DFT results

[transition-state theory on rev-vdW-DF2//r2SCAN+rVV10 (no better than guessing on published processes)] bare W(110) versus amorphous Si3N4 with 4.3 NH2 and 4.3 NH per nm², initial uptake of tetrakis(dimethylamido)hafnium after the inhibitor CF3COOH (100 Pa; a full layer wherever it stays), precursor at 10 Pa (remark: this method missed its lab check on sticking probabilities; first steps on ideal surfaces, not a film's selectivity; one patch of a glass that a learned potential made; the slab has a lower form; this approach missed its lab check on selectivity; uptake on Si3N4 is rough; uptake on W(110) is rough): log10 of the W(110)/Si3N4 uptake rate ratio at 150 °C = 23.1, log10 of the W(110)/Si3N4 uptake rate ratio at 250 °C = 20.6, log10 of the W(110)/Si3N4 uptake rate ratio at 350 °C = 18.9